1. TaSi$_2$ [#180], B bound to the Ta vacancy: r2SCAN+rVV10 on rescaled r2SCAN geometries (remark: not checked against measurements) log10 of the vacancy concentration per host atom required to trap 50% of the B at 100 °C -10.3, log10 of the vacancy concentration per host atom required to trap 50% of the B at 400 °C -6.2, log10 of the vacancy concentration per host atom required to trap 50% of the B at 800 °C -4.2